Computed values

Calculations on lithium antimonate (R-3) with PBEsol yield a low-frequency dielectric constant of 10.9.
Calculations on SnPbPAs (R3m) with rev-vdW-DF2 yield a cell length a of 4.089 Å, a c of 26.79 Å, a ρ_calc of 5.545 g/cm3 and a nearest-neighbor distance averaged over all atoms of 2.649 Å.